elementary step SiCl3CH3* + * → CH3* + SiCl3* on Si-terminated Mo5Si3(110) | harmonic transition-state theory on RPBE//rev-vdW-DF2 (remark: a lower path, on which other bonds change too, may exist; only an estimate, as no saddle converged; the reactant is unbound in this method, so this means little) | base-10 logarithm of the forward reaction rate constant in s⁻¹ at 200 °C -7.3 | base-10 logarithm of the forward reaction rate constant in s⁻¹ at 300 °C -3.9 | base-10 logarithm of the forward reaction rate constant in s⁻¹ at 400 °C -1.5
amorphous In-Ga-Zn oxide (In:Ga:Zn = 10:1:1), Zn atom (bonded to 5 O; to 4 O without the defect; 3.98 Å from the defect) at interstitial H (charge -1; as H on metal; nearest metals In at 1.9 Å, In at 2.1 Å, Ga at 2.3 Å, Ga at 2.6 Å and In at 2.8 Å) | r²SCAN (remark: not checked against measurements; a learned potential made the glass; usually not the lowest form at this charge; without the cell's charged background, about 0.2 eV higher per unit of positive charge; with the core hole its sign may differ) | initial-state Zn 1s core-level binding energy shift relative to the Zn average in the defect-free film 0.00 eV | initial-state chemical shift of the Zn 1s XPS binding energy from the same atom's defect-free value -0.06 eV
amorphous Si2N2O with 1.7 NH2, 3.4 OH and 3.4 NH per nm², reaction NH2* + H2O → OH* + NH3 (surface group's replacement), computational cell spanning 1.18 nm^2 | transition-state theory on r2SCAN+rVV10 (remark: not checked against measurements; its edge-sharing tetrahedra may be unusually reactive; one patch of a glass that a learned potential made) | log_10 k(400 °C) for barrier crossing by the adsorbed reactant (k in s⁻¹) 4.1
amorphous In-Zn oxide (In:Zn = 1:3), O atom (bonded to 1 In and 3 Zn; 3.25 Å from the defect) at an O vacancy holding one H (charge +1; as H on metal; the missing O was bonded to 4 Zn; nearest metals Zn at 1.9 Å, Zn at 2.0 Å, Zn at 2.0 Å, Zn at 3.0 Å and Zn at 3.5 Å) | LAK on r2SCAN geometries (remark: such values missed their lab check; a learned potential made the glass; the sign means little, as η is near 1) | C_Q(¹⁷O) -1.44 MHz
monoclinic ZrO2 [P21/c], Mn on Zr's site, net spin 3 μB at charge 0 and 4 μB at charge -1 | HISS | generalised configuration coordinate offset ΔQ between the 0 and -1 charge states 2.40 amu^½ Å | largest shift in atomic position between the relaxed 0 and -1 charge states 0.27 angstrom
gas-phase reaction Rh(CH2CHCH2)3 + CH3SH → Rh(CH2CHCH2)2(CH3S) + CH3CHCH2 | ωB97X-D3(BJ) | first reactant's reacting Rh–C bond length 2.13 angstrom | MBO(Rh–C) for the reacting bond in the first reactant 1.77 | Hirshfeld partial charge on the Rh atom of the first reactant 0.39 e | reacting H-S bond distance in reactant 2 1.34 angstrom | second-reactant Mayer bond order for the H–S bond that undergoes reaction 0.98
V_O in a-In-Ga-Zn-O (In:Ga:Zn = 2:1:2), number of atoms: 161, sample index: 1 | DD-PBE0 + transition-state theory with r2SCAN prefactors (remark: a learned potential made the glass; not checked against measurements; corrected for the glass's own relaxation) | log D (base 10, D in cm²/s) for the +2 charge state at 100 °C -21.2 | log D (base 10, D in cm²/s) for the +2 charge state at 200 °C -16.6 | log D (base 10, D in cm²/s) for the +2 charge state at 300 °C -13.7
activated complex through which NH3 oxidatively adds to Mo(CH2CHCHCH2)2 in the gas phase to yield MoH(CH2CHCHCH2)2(NH2), triplet pathway | ωB97X-D3(BJ) | imaginary frequency magnitude 853 cm-1 | Hirshfeld fragment charge (first reactant) 0.02 e | net spin population (α − β) on the first reactant moiety 1.39
bimolecular gas-phase exchange RuCl4 + SiH(CH3)3 → RuHCl3 + SiCl(CH3)3 | transition-state theory with Eckart tunneling on PW6B95-D3(BJ)//ωB97X-D3(BJ) (remark: not checked against measurements; a ground state's spin is unsure) | base-10 logarithm of the limiting high-pressure rate constant k∞ in cm³ molecule⁻¹ s⁻¹ at 100 °C -18.7 | base-10 logarithm of the limiting high-pressure rate constant k∞ in cm³ molecule⁻¹ s⁻¹ at 200 °C -17.8 | base-10 logarithm of the limiting high-pressure rate constant k∞ in cm³ molecule⁻¹ s⁻¹ at 300 °C -17.3 | base-10 logarithm of the limiting high-pressure rate constant k∞ in cm³ molecule⁻¹ s⁻¹ at 400 °C -16.8
rutile O2Ti, complex formed by substitutional Al on the Ti site and substitutional F on the O site (Al_Ti–F_O), q = +1, S = 1/2, approximately C1 symmetry | HSE | total aluminum spin population -0.01 electrons | total fluorine spin population 0.00 electrons | total oxygen spin population 1.05 electrons | total titanium spin population -0.04 electrons
iodine adatom on Si-terminated NbSi2(10-12) bearing 15.6 preadsorbed Si atoms per square nanometre, periodic surface cell of 1.53 square nanometres | rev-vdW-DF2 (remark: the surface itself rearranges; the layer rearranges into a lower form than its reference; an adsorbed state may be short-lived; the layer has a lower arrangement that the search missed; the layer is metastable) | net atoms-in-molecules (AIM) charge of the adsorbate -0.46 e | adsorbate-induced work function change 0.02 eV | upper end of the adsorbate's harmonic vibrational spectrum 133 cm-1
clean Ru(0001) surface, gain peak (mostly the symmetric C-H stretch of CH3 bonded to Al) in the infrared difference spectrum (after less before, reacting groups only, field normal to the surface, 20 cm-1 line width) of the step AlMe3 → AlMe2* + Me*, slab model with a cell area of 1.0 nm² | r2SCAN+rVV10 (remark: such values missed their lab check in r2SCAN+rVV10; the product may have lower forms) | harmonic wavenumber 2999 cm-1